DFT results

r2SCAN+SOC run on intermetallic LuPdAl in Pnma, +3% [001] uniaxial strain, lateral dimensions fixed finished: density of states within about 0.4 eV of the Fermi level = 0.437 states/eV per atom
r²SCAN run on sodium lithium platinum oxide (NaLi₃PtO₄) in P1, Cm atomic arrangement with 54% mixed pairs finished: density of states within about 0.4 eV of the Fermi level = 0.603 states/eV per atom, energy relative to the Cm order with 58% unlike pairs = 51.39 meV/atom
GGA-PBEsol run on intermetallic Ta₃Co₇FeAl in P3m1 finished: density of states within about 0.4 eV of the Fermi level = 1.188 states/eV per atom, spin polarisation near the Fermi level = -5.88 %, largest spin moment on one atom = 1.073 μB
HSE run on TaW3Mo4Ru4Pt4 in Immm, -3% biaxial strain in the (001) plane finished: density of states within about 0.4 eV of the Fermi level = 0.483 states/eV per atom, energy relative to the unstrained cell = 50.74 meV/atom, mean in-plane stress, positive in tension = -18.65 GPa
DFT-LDA run on intermetallic WCu₃ in Pmmn, with the lattice vectors of WNi₃ finished: density of states within about 0.4 eV of the Fermi level = 0.749 states/eV per atom
mBEEF run on ordered Ge₀.₂₅Sn₀.₇₅S₁.₂₅Te₀.₇₅ in P3m1, with the lattice vectors of ZrSn₃S₅Te₃ finished: density of states within about 0.4 eV of the Fermi level = 0.295 states/eV per atom
mBEEF run on tantalum tungsten vanadium sulfide (Ta₂WVS₈) in P3m1 (remark: doubtful) finished: density of states within about 0.4 eV of the Fermi level = 0.365 states/eV per atom, spin polarisation near the Fermi level = 3.62 %
DFT-LDA run on WSeTe in P-1, C2/m order finished: density of states within about 0.4 eV of the Fermi level = 0.286 states/eV per atom
GGA-PBEsol run on Y₃Sc₃B₂N₈ in R3m finished: density of states within about 0.4 eV of the Fermi level = 0.041 states/eV per atom
HSE run on Sr6TaO8 in Fm-3m finished: density of states within about 0.4 eV of the Fermi level = 0.217 states/eV per atom
HSE run on intermetallic CuSn₄ in P3₁21 finished: density of states within about 0.4 eV of the Fermi level = 0.411 states/eV per atom
GGA-PBEsol run on intermetallic ScAu₂Sn in R3̄m finished: density of states within about 0.4 eV of the Fermi level = 0.374 states/eV per atom, highest zone-centre vibration of the computed cell = 174.8 cm⁻¹
BEEF-vdW run on lutetium aluminum oxide (Lu₉Al₃O₂) in P3̄m1, with the lattice vectors of Sc₉Al₃O₂ finished: density of states within about 0.4 eV of the Fermi level = 0.629 states/eV per atom
SCAN run on intermetallic Zr₃Pd₃Al₂Ga in Amm2, Amm2 atomic arrangement with 50% mixed pairs finished: density of states within about 0.4 eV of the Fermi level = 0.435 states/eV per atom
vdW-DF-cx run on titanium cobalt rhodium silicide (TiCoRhSi) in Cmmm, under 10 GPa finished: density of states within about 0.4 eV of the Fermi level = 0.641 states/eV per atom
OFR2 run on intermetallic TaNb₂Mo₁₃ in P4/mmm (remark: doubtful) finished: density of states within about 0.4 eV of the Fermi level = 0.485 states/eV per atom
HSE run on TaNb3Co4P4 in Pm finished: density of states within about 0.4 eV of the Fermi level = 0.454 states/eV per atom
v2-sregTM run on C₁₀H₈Cl₂AgI₂N₂ in P1̄, -1.2% (001) biaxial strain finished: density of states within about 0.4 eV of the Fermi level = 0.110 states/eV per atom
TASK run on cadmium tin sulfide (CdSn₂S₃) in Cmmm finished: density of states within about 0.4 eV of the Fermi level = 0.072 states/eV per atom
HSE run on CrV₂CN₂ in Fmmm, -0.5% (001) biaxial strain finished: density of states within about 0.4 eV of the Fermi level = 0.204 states/eV per atom, spin polarisation near the Fermi level = 11.68 %, largest spin moment on one atom = 2.047 μB
HSE run on intermetallic Nb₂Sn₃Pb in Fdd2 finished: density of states within about 0.4 eV of the Fermi level = 0.419 states/eV per atom
rVV10 run on intermetallic FeCo₃Ni₃ in P6₃/m, -3.6% (0001) biaxial strain finished: density of states within about 0.4 eV of the Fermi level = 0.844 states/eV per atom, spin polarisation near the Fermi level = -37.13 %, largest spin moment on one atom = 2.535 μB
GGA-PBEsol run on intermetallic Cu₃ZnAl₂ in Imma, -2.4% (001) biaxial strain finished: density of states within about 0.4 eV of the Fermi level = 0.194 states/eV per atom, energy relative to the unstrained cell = 12.93 meV/atom, mean in-plane stress, positive in tension = -6.749 GPa
DFT-LDA run on Ni₂SiS₄ in Fd3̄m finished: density of states within about 0.4 eV of the Fermi level = 0.712 states/eV per atom
GGA-PBEsol run on ordered HfPtZn₀.₇₅Cd₀.₂₅ in P1̄, (010) plane strained biaxially by +2.4%, remaining dimensions unchanged finished: density of states within about 0.4 eV of the Fermi level = 0.449 states/eV per atom, energy relative to the unstrained cell = 22.30 meV/atom, mean in-plane stress, positive in tension = 8.273 GPa
LDA (VWN) run on iron nickel germanide (Fe₅Ni₆Ge) in Immm finished: density of states within about 0.4 eV of the Fermi level = 0.917 states/eV per atom, spin polarisation near the Fermi level = -41.27 %, largest spin moment on one atom = 2.599 μB
HSE run on SnMo₃Se₂Te₆ in P3m1 finished: density of states within about 0.4 eV of the Fermi level = 0.170 states/eV per atom
vdW-DF3-opt2 run on NbTe2 in P63/mmc, +1% biaxial strain in the (0001) plane finished: density of states within about 0.4 eV of the Fermi level = 0.678 states/eV per atom
r2SCAN+SOC run on ordered Ba₁.₅Sr₀.₅Ti₂O₅ in I4/mmm finished: density of states within about 0.4 eV of the Fermi level = 0.308 states/eV per atom, largest spin moment on one atom = 0.237 μB, largest orbital moment on one atom, in size = 0.005 μB
r²SCAN run on palladium nickel germanide (PdNi₃Ge₂) in P3m1 finished: density of states within about 0.4 eV of the Fermi level = 0.501 states/eV per atom
r²SCAN run on NiPdAuZn3 in I4/mmm, +0.75% biaxial strain in the (110) plane finished: density of states within about 0.4 eV of the Fermi level = 0.307 states/eV per atom, energy relative to the unstrained cell = 0.744 meV/atom, mean in-plane stress, positive in tension = 1.319 GPa
DFT-LDA run on intermetallic Sc₈MnCu₂ in C2/m finished: density of states within about 0.4 eV of the Fermi level = 1.083 states/eV per atom